Computed values

DFT (r2SCAN) gives FeSi5 (I4/mcm) (-2% biaxial strain in the (001) plane) a V/N of 12.5 Å^3/atom.

DFT (PBEsol) predicts that Fe2HgPd12Zn (I4/mmm) (spins ferromagnetic) has a V/N of 14.5 Å^3/atom.

DFT (PBEsol) gives Hg2BeTe3 (I4/mmm) a V/N of 24.6 Å^3/atom.

rev-vdW-DF2 gives Al2B5N4P3 (R3m) a V/N of 9.8 Å^3/atom.